First-principles data

clean Ru(0001), C atom (bonded to O and S) of intact adsorbed COS, 0.99 nm⁻² coverage
functional: r2SCAN ΔSCF on r2SCAN+rVV10 geometries
remark: not checked against measurements; at best metastable, as a reacted form is lower
core-level C 1s binding-energy shift (relative to C bonded to O and S in gaseous COS, after adding the adsorbate-free surface's work function): -3.49 eV
initial-state part of the C 1s shift (relative to C bonded to O and S in gaseous COS, after adding the adsorbate-free surface's work function): 0.98 eV
final-state (screening) part of the C 1s shift (relative to C bonded to O and S in gaseous COS, after adding the adsorbate-free surface's work function): -4.47 eV

chlorinated monoclinic HfO2(-111), with 2.3 terminal Cl and 6.9 bridging Cl per nm², C atom (bonded to 3 H and O) of intact adsorbed MeOH, coverage 0.76 per nm²
functional: HSE06 ΔSCF on r2SCAN+rVV10 geometries
remark: not checked against measurements
core-level C 1s binding-energy shift (relative to C bonded to 3 H and O in gaseous MeOH): -0.15 eV

a-InGaZnO4 (6.9 OH/nm²), C atom (bonded to 3 H and C; one of 4 alike) of intact adsorbed SiH2(NEt2)2, 0.43 nm⁻² coverage
functional: HSE06 ΔSCF on r2SCAN+rVV10 geometries
remark: not checked against measurements; one small patch, and a learned potential made the glass; the surface is metastable, as it has a lower form; at best metastable, as a reacted form is lower; a bond of the surface opens
core-level C 1s binding-energy shift (relative to C bonded to 3 H and C in gaseous SiH2(NEt2)2): -0.73 eV

hydroxyl-covered α-Al2O3(1-102) bearing 4.1 bridging and 4.1 terminal OH per nm², C atom (in C5H7O2; bonded to 3 H and C; one of 2 alike) of reacted acetylacetone (enol) (split into C5H7O2 (on Al) and H (on O)), 0.82 nm⁻² coverage
functional: r2SCAN ΔSCF on r2SCAN+rVV10 geometries
remark: not checked against measurements; other products may be lower
core-level C 1s binding-energy shift (relative to C bonded to 3 H and C in gaseous Hacac, a mean over 2 such atoms): -0.86 eV
initial-state part of the C 1s shift (relative to C bonded to 3 H and C in gaseous Hacac, a mean over 2 such atoms): 0.08 eV
final-state (screening) part of the C 1s shift (relative to C bonded to 3 H and C in gaseous Hacac, a mean over 2 such atoms): -0.94 eV

SiO2 on the polar faces of 4H-SiC (model 4), C atom (bonded to 1 H at 1.09 Å and 3 C at 1.63 to 1.65 Å; bonded to the added H; 0.9 Å into the 4H-SiC from the interface at the Si face (0001) of 4H-SiC) at a regular C-C bond with added 2 H (charge +2; 0.1 Å into the 4H-SiC from the interface at the Si face (0001) of 4H-SiC) in a stack
functional: HSE06 ΔSCF
remark: atoms' shifts narrowly missed their lab check; one small model of the interface; a bond of the stack has broken; the named bond stays whole, and another breaks
core-level C 1s binding-energy shift (relative to the mean line inside the 4H-SiC without the defect): 3.72 eV

bare Mo(110), C atom (bonded to 3 H and N; one of 4 alike) of intact adsorbed SiH2(NMe2)2, coverage 0.89 per nm²
functional: r2SCAN ΔSCF on r2SCAN+rVV10 geometries
remark: not checked against measurements
core-level C 1s binding-energy shift (relative to C bonded to 3 H and N in gaseous SiH2(NMe2)2, after adding the adsorbate-free surface's work function): -0.81 eV
initial-state part of the C 1s shift (relative to C bonded to 3 H and N in gaseous SiH2(NMe2)2, after adding the adsorbate-free surface's work function): 0.95 eV
final-state (screening) part of the C 1s shift (relative to C bonded to 3 H and N in gaseous SiH2(NMe2)2, after adding the adsorbate-free surface's work function): -1.76 eV

clean GaAs(110) slab, C atom (in C2H6N; bonded to 3 H and N; one of 2 alike) of the adsorbed product of the step Hf(NMe2)4 → Hf(NMe2)3* + NMe2*, 0.74 nm⁻² coverage
functional: PBEsol ΔSCF on r2SCAN+rVV10 geometries
remark: not checked against measurements; the product may have lower forms
core-level C 1s binding-energy shift (relative to C bonded to 3 H and N in gaseous Hf(NMe2)4, a mean over 8 such atoms): -0.88 eV

(001)-oriented anatase TiO2 after surface hydroxylation (4.7 × 10¹⁴ terminal OH groups/cm²), C atom (bonded to 3 H and Ga; one of 3 alike) of intact adsorbed GaMe3, 0.78 nm⁻² coverage
functional: PBEsol ΔSCF on r2SCAN+rVV10 geometries
remark: not checked against measurements; the real surface's full reconstruction is left out
core-level C 1s binding-energy shift (relative to C bonded to 3 H and Ga in gaseous GaMe3): -1.06 eV

bare Cu(100), C atom (in C2H6N; bonded to 3 H and N; one of 2 alike) of reacted Sn(NMe2)4 (split into C6H18N3Sn (on Cu) and C2H6N (on Cu)), coverage 0.99 per nm²
functional: r2SCAN ΔSCF on r2SCAN+rVV10 geometries
remark: not checked against measurements; other products may be lower
core-level C 1s binding-energy shift (relative to C bonded to 3 H and N in gaseous Sn(NMe2)4, after adding the adsorbate-free surface's work function): -1.57 eV
initial-state part of the C 1s shift (relative to C bonded to 3 H and N in gaseous Sn(NMe2)4, after adding the adsorbate-free surface's work function): 0.70 eV
final-state (screening) part of the C 1s shift (relative to C bonded to 3 H and N in gaseous Sn(NMe2)4, after adding the adsorbate-free surface's work function): -2.27 eV

α-cristobalite SiO2(101) surface with 4.9 Cl atoms per nm², C atom (in C2H6Ga; bonded to 3 H and Ga; one of 2 alike) of reacted GaMe3 (split into C2H6ClGa (with Cl from the slab, with no bond to the surface) and CH3 (on Si)), 0.61 nm⁻² coverage
functional: HSE06 ΔSCF on r2SCAN+rVV10 geometries
remark: not checked against measurements; other products may be lower
core-level C 1s binding-energy shift (relative to C bonded to 3 H and Ga in gaseous GaMe3): -0.04 eV

bare cubic TaN(100), distorted, C atom (bonded to H, C and 2 Co) of intact adsorbed dicobalt hexacarbonyl tert-butylacetylene, coverage 0.65 per nm²
functional: PBEsol ΔSCF on r2SCAN+rVV10 geometries
remark: not checked against measurements; the thin slab distorts; the surface is metastable, as it has a lower form; a lower magnetic state wasn't used; partly dissociated, with a bond stretched by over 18%; the slab is probably too thin, so it may be 0.4 eV off
core-level C 1s binding-energy shift (relative to C bonded to H, C and 2 Co in gaseous CCTBA, after adding the adsorbate-free surface's work function): -3.20 eV

clean AlN(10-10) slab, C atom (in C4H10Ga; bonded to 3 H and C; one of 2 alike) of reacted GaEt3 (split into C4H10Ga (on Al and N) and C2H5 (on Al)), 1.08 nm⁻² coverage
functional: PBEsol ΔSCF on r2SCAN+rVV10 geometries
remark: not checked against measurements; other products may be lower
core-level C 1s binding-energy shift (relative to C bonded to 3 H and C in gaseous GaEt3): 0.00 eV

clean GaN(10-10) slab, C atom (in C5HF6O2; bonded to H and 2 C) of reacted hexafluoroacetylacetone (enol) (split into C5HF6O2 (on Ga and N) and H (on N)), 1.01 nm⁻² coverage
functional: r2SCAN ΔSCF on r2SCAN+rVV10 geometries
remark: not checked against measurements; other products may be lower
core-level C 1s binding-energy shift (relative to C bonded to H and 2 C in gaseous Hhfac): -2.41 eV
initial-state part of the C 1s shift (relative to C bonded to H and 2 C in gaseous Hhfac): -0.71 eV
final-state (screening) part of the C 1s shift (relative to C bonded to H and 2 C in gaseous Hhfac): -1.70 eV

bare Si0.5Ge0.5(100) in the p(2×2) buckled-dimer reconstruction, C atom (bonded to H, 2 C and O) of intact adsorbed iPrOH, 0.82 nm⁻² coverage
functional: r2SCAN ΔSCF on r2SCAN+rVV10 geometries
remark: not checked against measurements; one random arrangement of the alloy; less sure, as electrons probably drifted into a level that the hole pulls down
core-level C 1s binding-energy shift (relative to C bonded to H, O and 2 C in gaseous iPrOH): -0.10 eV
final-state (screening) part of the C 1s shift (relative to C bonded to H, O and 2 C in gaseous iPrOH): -2.09 eV

hydroxylated m-ZrO2(-111) at a bridging OH coverage of 4.5 nm⁻², C atom (bonded to O and Co; one of 6 alike) of intact adsorbed dicobalt hexacarbonyl tert-butylacetylene, 0.75 nm⁻² coverage
functional: r2SCAN ΔSCF on r2SCAN+rVV10 geometries
remark: not checked against measurements; at best metastable, as a reacted form is lower; less sure, as electrons probably drifted into a level that the hole pulls down
core-level C 1s binding-energy shift (relative to C bonded to O and Co in gaseous CCTBA, a mean over 6 such atoms): -0.74 eV
final-state (screening) part of the C 1s shift (relative to C bonded to O and Co in gaseous CCTBA, a mean over 6 such atoms): -1.02 eV

clean Cu2O(111) slab, C atom (in C11H19O2; bonded to 4 C; one of 2 alike) of reacted 2,2,6,6-tetramethyl-3,5-heptanedione (enol) (split into C11H19O2 (on Cu) and H (on O)), 0.81 nm⁻² coverage
functional: HSE06 ΔSCF on r2SCAN+rVV10 geometries
remark: not checked against measurements; another termination may be more stable; the surface is metastable, as it has a lower form; includes a rearrangement of the slab; other products may be lower
core-level C 1s binding-energy shift (relative to C bonded to 4 C in gaseous Hthd, a mean over 2 such atoms): -0.21 eV